1. tetragonal Ga$_{2}$PSb (space group I$\bar{4}$2d, No. 122): DFT-HSE06 electronic permittivity 11.4, refractive index 3.38, birefringence 0.001, reflectance below the gap 0.295, electronic polarisability 17.9 Å³ per formula unit
2. orthorhombic Bi$_{3}$F$_{5}$O$_{2}$ (space group Pnma, No. 62): DFT-HSE06 electronic permittivity 3.79, refractive index 1.95, birefringence 0.066, reflectance below the gap 0.103, electronic polarisability 16.9 Å³ per formula unit
3. tetragonal AgIn$_{3}$Te$_{4}$ (space group P$\bar{4}$m2, No. 115): r²SCAN and r²SCAN+rVV10 (remark: has imaginary modes) electronic permittivity 9.87, refractive index 3.14, birefringence 0.525, reflectance below the gap 0.267, electronic polarisability 53.2 Å³ per formula unit, highest polar longitudinal frequency 186 cm-1
4. orthorhombic BiCuS$_{3}$Sr (space group Pnma, No. 62): DFT-HSE06 electronic permittivity 7.78, refractive index 2.79, birefringence 0.122, reflectance below the gap 0.223, electronic polarisability 22.3 Å³ per formula unit